Computed values

Crystal & Space group & Functional & Remark & Energy relative to the Pnma structure [meV/atom] \\
\hline
AgTlTe & Cmcm & rMS-RPBEl & doubtful: it includes the strain energy of another functional's geometry & 4.25 \\
cubic HfSi (hafnium monosilicide) & Fm$\bar{3}$m & HSE06 & doubtful: it includes the strain energy of another functional's geometry & 274.6 \\